Calculations on an Au atom occupying an Al lattice site in 2H-aluminum nitride (in its lowest form at each charge) with HSE06 (remark: not checked against measurements) yield a relaxation volume in charge state -1 with the Fermi level at the valence band maximum of 10.2 Å3, a relaxation volume in charge state -1 with the Fermi level at the conduction band minimum of 3.2 Å3, a strain derivative of the defect formation energy, dE_f/dε, for biaxial tension in the (001) plane, q = -1, EF at the VBM of -333 meV/% and a first derivative of the defect formation energy with respect to tensile strain, [100] uniaxial stress, q = -1, Fermi level pinned at the top of the valence band of -118 meV/%.

With HSE06, we obtain for a C interstitial in B1 magnesium oxide (in the lowest form on its migration path) (remark: not checked against measurements) a relaxation volume in charge state +4 with the Fermi level at the valence band maximum of 26.1 Å3 and a relaxation volume in charge state +4 with the Fermi level at the conduction band minimum of 67.5 Å3.

With r2SCAN, we obtain for a complex of a Li atom occupying a Ga lattice site and a N atom occupying an O lattice site in β-gallium(III) oxide (C2/m) (in its lowest form at each charge) (remark: not checked against measurements) a relaxation volume in charge state +1 with the Fermi level at the valence band maximum of 5.4 Å3 and a relaxation volume in charge state +1 with the Fermi level at the conduction band minimum of 12.6 Å3.

With r2SCAN, we obtain for P on Si's site next to a vacancy of O in α-quartz SiO2 (P3221) (in its lowest form at each charge) (remark: not checked against measurements) an Ω_rel at q = 0 of -6.7 Å3.

With HSE06, we obtain for a Sn interstitial in A-type lanthana (in the lowest form on its migration path) (remark: not checked against measurements) an Ω_rel at q = 0 of 40.9 Å3.

With HSE06, we obtain for Y on Si's site in 4H-SiC (P63mc) (in its lowest form at each charge) (remark: the spin is unsure; not checked against measurements) a relaxation volume in charge state +1 with the Fermi level at the valence band maximum of 13.4 Å3, a relaxation volume in charge state +1 with the Fermi level at the conduction band minimum of 13.8 Å3, a strain derivative of the defect formation energy, dE_f/dε, for biaxial tension in the (001) plane, q = +1, EF at the VBM of -425 meV/%, a strain derivative of the defect formation energy for uniaxial stress along [100] (tensile strain positive), charge state +1, EF at the VBM, minimum over defect orientations of -175 meV/% and a max ∂E_form/∂ε for [100] uniaxial stress, tension positive, maximum taken over orientations, charge state q = +1, εF = VBM of -165 meV/%.

With r2SCAN, we obtain for a Mo atom occupying an Al lattice site in β-nickel monoaluminide (remark: not checked against measurements) a trace of the relaxation volume tensor of 4.7 Å3, a slope of the defect formation energy versus biaxial strain in the (001) plane (tensile positive) of -38 meV/% and a ∂E_form/∂ε for [100] uniaxial loading with free lateral relaxation, tensile strain positive of -11 meV/%.

Calculations on an In atom occupying a Si lattice site in CaF2-type cobalt disilicide with PBEsol (remark: not checked against measurements) yield a trace of the relaxation volume tensor of 10.2 Å3, a slope of the defect formation energy versus biaxial strain in the (001) plane (tensile positive) of -96 meV/% and a ∂E_form/∂ε for [100] uniaxial loading with free lateral relaxation, tensile strain positive of -30 meV/%.

Calculations on a complex of a N atom occupying an O lattice site and an O monovacancy in rutile germania (in its lowest form at each charge) with r2SCAN (remark: not checked against measurements) yield a relaxation volume in charge state -1 with the Fermi level at the valence band maximum of 4.7 Å3, a relaxation volume in charge state -1 with the Fermi level at the conduction band minimum of -3.6 Å3, a strain derivative of the defect formation energy, dE_f/dε, for biaxial tension in the (001) plane, q = -1, EF at the VBM of -171 meV/%, a strain derivative of the defect formation energy for uniaxial stress along [100] (tensile strain positive), charge state -1, EF at the VBM, minimum over defect orientations of -51 meV/% and a max ∂E_form/∂ε for [100] uniaxial stress, tension positive, maximum taken over orientations, charge state q = -1, εF = VBM of -40 meV/%.

Calculations on Sb on Si's site in zinc-blende SiGe (F-43m) (an ordered alloy, in its lowest form at each charge) with HSE06 (remark: not checked against measurements) yield a relaxation volume in charge state +1 with the Fermi level at the valence band maximum of 13.5 Å3, a relaxation volume in charge state +1 with the Fermi level at the conduction band minimum of 10.7 Å3, a strain derivative of the defect formation energy, dE_f/dε, for biaxial tension in the (001) plane, q = +1, EF at the VBM of -93 meV/% and a first derivative of the defect formation energy with respect to tensile strain, [110] uniaxial stress, q = +1, Fermi level pinned at the top of the valence band of -45 meV/%.

Calculations on Ti on Si's site at the intrinsic stacking fault on (111) in Si (Fd-3m) (charge 0) with r2SCAN (VASP) yield a V_rel (far from the fault) of 9.3 Å3.

Calculations on interstitial O (Oᵢ) diffusion in Ni₂Al₃ (P3̄m1) (at the highest saddle for diffusion in three dimensions, O next to 3 Al and 2 Ni) with r2SCAN (remark: rough, from a coarse k-mesh) yield a trace of the relaxation volume tensor of 14.4 Å3.

Calculations on a complex of a H interstitial and a H interstitial in zircon-type hafnium silicate (in its lowest form at each charge) with HSE06 (remark: not checked against measurements) yield an Ω_rel at q = 0 of 3.5 Å3, a slope of the defect formation energy versus biaxial strain in the (001) plane (tensile positive) for charge state 0 of -111 meV/% and a dE_f/dε (uniaxial stress ∥ [100], tensile ε > 0, q = 0) of -53 meV/%.

With r2SCAN, we obtain for a Hf atom occupying an Al lattice site in α-aluminum oxide (in its lowest form at each charge) (remark: not checked against measurements) an Ω_rel at q = 0 of 11.2 Å3.

Calculations on a complex of a C atom occupying an O lattice site and a Mg atom occupying a Hf lattice site in monoclinic hafnia (in its lowest form at each charge) with DD-r2SCAN (remark: not checked against measurements) yield a relaxation volume in charge state +2 with the Fermi level at the valence band maximum of 0.3 Å3, a relaxation volume in charge state +2 with the Fermi level at the conduction band minimum of 2.8 Å3, a strain derivative of the defect formation energy, dE_f/dε, for biaxial tension in the (001) plane, q = +2, EF at the VBM of -25 meV/% and a first derivative of the defect formation energy with respect to tensile strain, [100] uniaxial stress, q = +2, Fermi level pinned at the top of the valence band of 6 meV/%.

With PBEsol, we obtain for a Si-vacancy complex in fcc silver (in the lowest form on its migration path) (remark: a rival form or path lies close; this method missed its lab check) a trace of the relaxation volume tensor of -8.2 Å3.

Calculations on a complex of a Hf monovacancy and a H interstitial in ordered Hf₀.₅Zr₀.₅O₂ (Pc) (an ordered alloy, in its lowest form at each charge) with HSE06 (remark: not checked against measurements) yield a relaxation volume in charge state -1 with the Fermi level at the valence band maximum of 4.7 Å3, a relaxation volume in charge state -1 with the Fermi level at the conduction band minimum of 3.0 Å3, a strain derivative of the defect formation energy, dE_f/dε, for biaxial tension in the (001) plane, q = -1, EF at the VBM of -6 meV/% and a first derivative of the defect formation energy with respect to tensile strain, [100] uniaxial stress, q = -1, Fermi level pinned at the top of the valence band of 65 meV/%.

With DD-r2SCAN, we obtain for a complex of an Al atom occupying a Sn lattice site and an O monovacancy in tetragonal rutile tin dioxide (in its lowest form at each charge) (remark: not checked against measurements) a relaxation volume in charge state +1 with the Fermi level at the valence band maximum of -6.3 Å3, a relaxation volume in charge state +1 with the Fermi level at the conduction band minimum of 2.3 Å3, a strain derivative of the defect formation energy, dE_f/dε, for biaxial tension in the (001) plane, q = +1, EF at the VBM of 112 meV/% and a first derivative of the defect formation energy with respect to tensile strain, [100] uniaxial stress, q = +1, Fermi level pinned at the top of the valence band of 22 meV/%.

Calculations on a substitutional P impurity in molybdenum (Im3̄m) with r2SCAN yield a ΔV_rel, 216-site supercell of -4.4 Å3, a shortest defect–Mo distance of 2.72 Å and a Q_Bader(P), defect atom of -1.03 e.

With r2SCAN, we obtain for Ag on C's site in C (Fd-3m) (in its lowest form at each charge) (remark: the spin is unsure) a relaxation volume in charge state +1 with the Fermi level at the valence band maximum of 13.7 Å3, a relaxation volume in charge state +1 with the Fermi level at the conduction band minimum of 14.5 Å3, a strain derivative of the defect formation energy, dE_f/dε, for biaxial tension in the (001) plane, q = +1, EF at the VBM of -686 meV/%, a strain derivative of the defect formation energy for uniaxial stress along [110] (tensile strain positive), charge state +1, EF at the VBM, minimum over defect orientations of -384 meV/% and a max ∂E_form/∂ε for [110] uniaxial stress, tension positive, maximum taken over orientations, charge state q = +1, εF = VBM of -294 meV/%.

With HSE06, we obtain for Sn on Ga's site next to Zn on Ga's site in InGaZnO4 (P2/m) (with its cations ordered, in its lowest form at each charge) (remark: not checked against measurements) an Ω_rel at q = 0 of 10.3 Å3, a slope of the defect formation energy versus biaxial strain in the (001) plane (tensile positive) for charge state 0 of -71 meV/% and a dE_f/dε (uniaxial stress ∥ [100], tensile ε > 0, q = 0) of -12 meV/%.

Calculations on B bound to the Rh vacancy in rhodium silicide (Pnma) (B next to 3 Si and 2 Rh) with r2SCAN (remark: rough, from a coarse k-mesh) yield a trace of the relaxation volume tensor of 1.2 Å3.

Calculations on a Re atom occupying a Ga lattice site in wurtzite gallium nitride (P6₃mc) (in its lowest form at each charge) with DD-r2SCAN (remark: not checked against measurements) yield an Ω_rel at q = 0 of 4.4 Å3, a slope of the defect formation energy versus biaxial strain in the (001) plane (tensile positive) for charge state 0 of -130 meV/% and a dE_f/dε (uniaxial stress ∥ [100], tensile ε > 0, q = 0) of -44 meV/%.

Calculations on a Cl atom occupying a Pt lattice site in diplatinum silicide (I4/mmm) with r2SCAN yield a ΔV_rel, 216-site supercell of 8.4 Å3, a shortest defect–Si distance of 2.32 Å, a displacement of the Cl defect atom from its site center of 0.51 Å and a Q_Bader(Cl), defect atom of -0.58 e.

Calculations on Si on the Zr site in zirconium disilicide (Cmcm) with r2SCAN yield a ΔV_rel, 216-site supercell of 1.5 Å3, a shortest defect–Si distance of 2.41 Å, a displacement of the Si defect atom from its site center of 0.61 Å and a Q_Bader(Si), defect atom of 0.05 e.

Calculations on interstitial B (Bᵢ) diffusion in titanium trialuminide (I4/mmm) (at the highest saddle for diffusion in three dimensions, B next to 5 Al and 1 Ti, host Al displaced off the lattice sites) with r2SCAN (remark: rough, from a coarse k-mesh) yield a trace of the relaxation volume tensor of 10.4 Å3.

Calculations on a Sc atom occupying a Ti lattice site in C54 titanium disilicide with r2SCAN (remark: not checked against measurements) yield a trace of the relaxation volume tensor of 6.9 Å3, a slope of the defect formation energy versus biaxial strain in the (001) plane (tensile positive) of -92 meV/% and a ∂E_form/∂ε for [100] uniaxial loading with free lateral relaxation, tensile strain positive of -42 meV/%.

Calculations on Mg on Ga's site next to interstitial H in zinc-blende GaP (F-43m) (in its lowest form at each charge) with HSE06 (remark: not checked against measurements) yield an Ω_rel at q = 0 of 15.3 Å3, a slope of the defect formation energy versus biaxial strain in the (001) plane (tensile positive) for charge state 0 of -96 meV/%, a strain derivative of the defect formation energy for uniaxial stress along [110] (tensile strain positive), charge state 0, minimum over defect orientations of -49 meV/% and a highest slope of formation energy vs. tensile strain among defect orientations, uniaxial stress along [110], charge 0 of -45 meV/%.

Calculations on Mo on Pt's site in Pt (Fm-3m) with RPBE (remark: the same calculation in PBEsol missed its lab check) yield a trace of the relaxation volume tensor of -0.6 Å3, a slope of the defect formation energy versus biaxial strain in the (111) plane (tensile positive) of 7 meV/% and a ∂E_form/∂ε for [100] uniaxial loading with free lateral relaxation, tensile strain positive of 2 meV/%.

Calculations on a Rh interstitial in β-silicon nitride (P6₃/m) (in its lowest form at each charge) with DD-r2SCAN (remark: not checked against measurements) yield a relaxation volume in charge state -1 with the Fermi level at the valence band maximum of 2.6 Å3, a relaxation volume in charge state -1 with the Fermi level at the conduction band minimum of 0.4 Å3, a strain derivative of the defect formation energy, dE_f/dε, for biaxial tension in the (001) plane, q = -1, EF at the VBM of 38 meV/%, a strain derivative of the defect formation energy for uniaxial stress along [100] (tensile strain positive), charge state -1, EF at the VBM, minimum over defect orientations of -5 meV/% and a max ∂E_form/∂ε for [100] uniaxial stress, tension positive, maximum taken over orientations, charge state q = -1, εF = VBM of 25 meV/%.

With PBEsol, we obtain for a Zr interstitial in germanium-I (in the lowest form on its migration path) (remark: the same calculation in r2SCAN missed its lab check) a relaxation volume in charge state +2 with the Fermi level at the valence band maximum of 26.1 Å3 and a relaxation volume in charge state +2 with the Fermi level at the conduction band minimum of 40.2 Å3.

Calculations on interstitial Cl (Clᵢ) diffusion in copper dialuminide (I4/mcm) (at the highest saddle for diffusion in three dimensions, Cl next to 2 Al and 2 Cu, host Al displaced off the lattice sites) with r2SCAN (remark: rough, from a coarse k-mesh) yield a trace of the relaxation volume tensor of 29.8 Å3.